Computed values

gaseous GaMe(OH)2, name: dihydroxo(methyl)gallium; ωB97X-D3(BJ); zero-point energy EZP: 1.727 eV
gaseous InFBr⁻, singlet, anion of: bromofluoroindium; ωB97X-D3(BJ); zero-point energy EZP: 0.044 eV
gaseous LaCl, name: lanthanum monochloride; ωB97X-D3(BJ) (remark: a ground state's spin is unsure); zero-point energy EZP: 0.022 eV; vibrational wavenumber in the harmonic approximation: 351 cm-1
gaseous PH2(CF3), name: (trifluoromethyl)phosphine; ωB97X-D3(BJ); zero-point energy EZP: 0.884 eV; lowest vibrational frequency in the harmonic approximation: 166 cm-1; highest harmonic frequency ω_max: 2478 cm-1